Simulation summary

Calculations on one Al dopant at a first-layer Ir lattice site of the Ir(111) slab with rev-vdW-DF2 yield a z(Al) − z(top atoms of clean surface) of 0.11 Å, an off-site displacement of Al of 0.11 Å, a nearest Al–Ir separation of 2.75 Å, an atoms-in-molecules (AIM) charge of aluminum of 1.79 e and a greatest distance moved by a host atom of 0.03 Å.